CsCuS (Pnma, orthorhombic) by r2SCAN+rVV10 -> conduction-band effective mass 0.37 m0
CaB4O6F2 (P-1, triclinic) by DFT (r2SCAN) -> elastic stiffness C45 -0.7 GPa, elastic stiffness C46 1.3 GPa, elastic stiffness C56 -2.8 GPa
MnGaSe3 (Pnma, orthorhombic) by DFT (r2SCAN) -> magnetic moment at the Mn site 3.97 Bohr magnetons
Pd5Zn (P-62m) by DFT (r2SCAN) -> NN Pd–Pd separation 2.71 Å, nearest-neighbour Pd–Zn distance 2.74 Å
4M-YSeF by hybrid DFT (HSE06) -> calculated Eg (direct) 3.05 eV, calculated fundamental gap including spin–orbit effects 2.99 eV
Zr2VPdN (P4/mmm) by DFT (r2SCAN) -> interband part of Im ε(ω) at a photon energy of 3 eV 12, interband part of Im ε(ω) at a photon energy of 5 eV 9.0
ScFe4Ga4Al4 (I4/mmm) by DFT (r2SCAN) -> volume 14 A^3/atom
Ag6Au5Zn (Immm, orthorhombic) by DFT (r2SCAN) -> DOS at the Fermi level (SOC included) 0.27 per eV per atom
Sr2Ge2Bi (P4/mbm, tetragonal) by r2SCAN+rVV10 -> reflectivity for light of wavelength 450 nm 51 %, reflectivity for light of wavelength 550 nm 55 %, reflectivity for light of wavelength 633 nm 51 %, reflectivity for light of wavelength 650 nm 50 %
PdC8O2N2H10I2 (P-1, triclinic) by hybrid DFT (HSE06) -> calculated VBM–CBM gap 3.5 eV
La2Ga (Pnma, orthorhombic) by DFT (r2SCAN) -> ρλ along the worst axis 51.3 ×10⁻¹⁶ Ω m²
SrRu2AsP (I4mm) by DFT (r2SCAN) -> bare intraband plasma frequency ħω_p 3.58 eV, smallest principal value of unscreened ħω_p 3.29 eV, position of the lowest plasmon resonance 17.92 eV, solar absorptance at zero transmittance 55 %, T_vis of a 10 nm film 32 %, hyperbolic spectral bandwidth Δ(ħω) 0.00 eV
K2H2Po (C2/c) by hybrid DFT (HSE06) -> calculated VBM–CBM gap 3.6 eV
Zr2Ni3 (Cmce) by DFT (r2SCAN) -> reflectivity for light of wavelength 450 nm 58 %, reflectivity for light of wavelength 550 nm 63 %, reflectivity for light of wavelength 633 nm 65 %, reflectivity for light of wavelength 650 nm 65 %
Ag4SbSe4 (C2/m, monoclinic) by r2SCAN+rVV10 -> ⟨q_Bader⟩(Ag) 0.31 e, ⟨q_Bader⟩(Sb) 1.04 e, ⟨q_Bader⟩(Se) -0.57 e
Tl2InPaS4 (P2/m, monoclinic) by r2SCAN+rVV10 -> EFG tensor eigenvalue Vzz for In 2.32 ×10²¹ V/m², indium electric field gradient (EFG) asymmetry parameter 0.95, modulus of the indium nuclear quadrupole coupling e²Qq/h 43.4 MHz, position of the highest-frequency peak in the indium NQR spectrum 6.67 MHz
LaPt2AlSi (P4/nmm, tetragonal) by DFT (r2SCAN) -> average Bader volume of La 20.3 Å^3, average Bader volume of Pt 26.8 Å^3, average Bader volume of Al 7.7 Å^3, average Bader volume of Si 12.6 Å^3
AgMn2S4 (P2/m, monoclinic) by DFT (r2SCAN) -> free-carrier plasma frequency 2.61 eV, rms band velocity at the Fermi level 4.13 ×10⁵ m/s, ρ·λ 33.4 ×10⁻¹⁶ Ω m², min. plasma freq. 2.31 eV, largest intraband plasma frequency 2.79 eV, resistivity scaling figure of merit ρλ for the best axis 29.3 ×10⁻¹⁶ Ω m²
Hf4AgZn (P4/mmm) by DFT (r2SCAN) -> formation energy -0.2 eV per atom
Ta3Fe (P21/m, monoclinic) by DFT (r2SCAN) -> DOS at the Fermi level (SOC included) 0.60 per eV per atom, cohesive energy including spin-orbit coupling 6.74 eV per atom
Gd2(SO4)3 (R-3c, rhombohedral) by r2SCAN shifted to the HSE06 gap -> direct absorption edge (α = 1 μm⁻¹) 7.69 eV, calculated E_onset − Eg 0.07 eV, direct absorption edge (α = 10 μm⁻¹) 7.79 eV, direct absorption coefficient at 589 nm 0.00 per μm, theoretical maximum power conversion efficiency of a 0.5 μm thick solar cell from direct absorption 0.0 %
Tl2CdMnF6 (Fm-3m, cubic) by r2SCAN+U -> linear pressure coefficient of Eg -55.1 meV/GPa, calculated dE_g/d ln V 3.99 eV, calculated slope of the minimum direct gap vs. ln(V/V0) 3.96 eV, normalized volume derivative of the magnetic moment, (V/M)(dM/dV) 0.02, K 72.3 GPa
TiIrPdAl (I-4m2, tetragonal) by DFT (r2SCAN) -> Ti 3d contribution to N(EF) in states per eV per Ti atom 0.51, Ir 5d contribution to N(EF) in states per eV per Ir atom 0.18, Pd 4d contribution to N(EF) in states per eV per Pd atom 0.22, Al 3p contribution to N(EF) in states per eV per Al atom 0.14
Mo2NiRu (P4/mmm) by DFT (r2SCAN) (remark: metallic, and in good metals electrons carry most of the heat) -> electronic thermal conductivity LσT at 300 K (Wiedemann–Franz) 56 W/m-K, bulk-to-shear modulus ratio 2.25, longitudinal speed of sound 6.46 km/s, vt 3.41 km/s, mean sound velocity vm 3.81 km/s, Debye temp. 474 K, amorphous limit of the lattice thermal conductivity 1.3 W/m-K